Calculated properties

crystal & functional & remark & electron barrier [eV] & hole barrier [eV] \\
\hline
P6₃/mmc Ti₃AlC₂(0001)/P6₃mc GaN(101̄0) stack & r2SCAN+rVV10 with HSE06 band edges & this method failed a lab check: a barrier's change between two metals on one substrate & 0.774 & 2.43 \\
P6̄m2 WN(101̄0)/P3₁21 Te(101̄0) stack & r2SCAN+rVV10 with HSE06 band edges & this method failed a lab check: a barrier's change between two metals on one substrate & 0.397 & 0.0145 \\